{"formula": "KYIn2Cl6", "sg": "R3", "case": "Sr_Y defect, 1 out of 4", "xc": "DD-r2SCANH", "calculated energy gap between occupied and unoccupied states [eV]": 2.588, "cell spin magnetic moment [μB]": 1, "largest atomic spin magnetic moment [μB]": 0.466}
{"formula": "15R-SiC", "sg": "R3m", "case": "Ir substituting for Si (site 2 of 5), 1 in 20", "xc": "OFR2", "calculated energy gap between occupied and unoccupied states [eV]": 0.000}
{"formula": "Ga9NAs8", "sg": "P31m", "case": "v_Ga^{×} defect (site 2 of 4), supercell of 36 atoms", "xc": "GGA-PBEsol", "calculated energy gap between occupied and unoccupied states [eV]": 0.000}
{"formula": "CsICl6", "sg": "R-3m", "case": "S_Cl defect, 1 out of 24", "xc": "DD-RSH-CAM", "calculated energy gap between occupied and unoccupied states [eV]": 2.828, "cell spin magnetic moment [μB]": 1, "largest atomic spin magnetic moment [μB]": 0.762}